DFT results

Task: estimate the r2SCAN result for Lu₃Co₂Zn in P4/mmm.
Answer: density of states within about 0.2 eV of the Fermi level 0.552 states/eV per atom, spin polarisation near the Fermi level 14.87 %, shear modulus (Hill average) 50.64 GPa, Young's modulus (Hill average) 125.9 GPa, elastic constant C11 154.7 GPa and elastic constant C12 43.42 GPa

Task: estimate the WC result for Fe2CoGe in F-43m.
Answer: density of states within about 0.2 eV of the Fermi level 0.456 states/eV per atom, mean Fermi velocity 3.904 10⁵ m/s, spin polarisation near the Fermi level 35.63 % and largest spin moment on one atom 2.598 μB